According to r²SCAN+rVV10, AgCu$_{3}$I$_{4}$ [P$\bar{4}$3m] has an energy of formation of -0.2 eV/atom.